With DFT (r2SCAN), we obtain for Au₄Ir₂Zr₃ [C2/m, #12] a magnetic moment of 0.00 μ_B/atom.